First-principles data

| Formula | Symmetry | Case | Functional | Remark | Formation energy [eV/atom] |
|---|---|---|---|---|---|
| VCu | P4/mmm | - | DFT-r2SCAN | - | 0.12 |
| TiTcPdAl | F4̄3m | - | WC | - | -0.67 |
| HgCd₄Te₅ | R3m | - | r2SCAN+rVV10 | doubtful: it includes the strain energy of another functional's geometry | -0.44 |
| BiInF₆ | P3̄ | - | DFT-HSE06 | doubtful: it relaxed to a cell whose proportions differ from the given one's by over 8% | -2.55 |
| GaBN₂ | Aem2 | - | rev-vdW-DF2 | - | -0.68 |
| TiW₂NiSi₄ | Pm | - | DFT-r2SCAN | - | -0.19 |
| Al₄Nb₃C₆ | R3̄m | - | BLYP | doubtful: it includes the strain energy of another functional's geometry | -0.45 |
| MgIr₂O₆ | Cmmm | - | DFT (LDA) | doubtful: it includes the strain energy of another functional's geometry | -1.56 |
| NdAlSi2 | P-3m1 | - | DFT-PBEsol | - | -0.52 |
| Co₂Ni₃PtSi₆ | Pm | - | DFT-r2SCAN | - | -0.42 |
| Ag2InSbSe4 | Cmme | - | DFT (LDA) | doubtful: it includes the strain energy of another functional's geometry | -0.24 |
| Pb₄S₃Te | C2/m | - | DFT-r2SCAN | - | -0.61 |
| Cr6AgSe8 | R-3 | - | DFT (LDA) | - | -0.42 |
| Zr₄RuPd | P4/mmm | - | PET-OMat-S (machine-learned potential) | - | -0.45 |
| TiRuCu | I4mm | - | DFT-HSE06 | doubtful: it includes the strain energy of another functional's geometry | -0.34 |
| V6AlSn | P3 | - | PET-MAD-S 1.6 (machine-learned potential) | - | -0.15 |
| dihafnium sulfide | P6₃/mmc | - | r2SCAN+SOC | - | -1.18 |
| Ru₅Co₂Ni₅ | C2/m | - | PET-OMat-S (machine-learned potential) | - | 0.12 |
| ZrCrIr₆ | P4/mmm | - | DFT-r2SCAN | doubtful | -0.47 |
| PbCd₄S₅ | I4/mmm | - | r2SCAN+rVV10 | doubtful: it includes the strain energy of another functional's geometry | -0.73 |
| MgCd₂Sn₂Se₅ | R3̄m | ordered R3̄m structure with 20% unlike-atom pairs | DFT-r2SCAN | - | -0.70 |
| BaAu₅ | P6/mmm | - | RPA@r2SCAN | - | -0.31 |
| TiZrN₂ | P6̄m2 | - | DFT-r2SCAN | - | -1.80 |
| PtIrNi₂Al₄ | Pmm2 | - | MACE-MPA-0 (machine-learned potential) | - | -0.79 |